Calculated properties

bare NiSi(010), in the setting Pnma, whose b is the shortest axis, surface Ni atom (bonded to 4 Si, and to N of the adsorbate; 0.4 Å above the adsorbate-free surface's top heavy atom) beside intact adsorbed HfCp(NMe2)3, coverage 0.44 per nm²; RPBE ΔSCF on r2SCAN+rVV10 geometries (remark: its lab check passed, but had no case like this; the thin slab distorts; the surface is metastable, as it has a lower form; its calibration, in a metal, may not carry over); Ni 2p3/2 BE (vs. EF, one-point calibration to experiment) 853.01 eV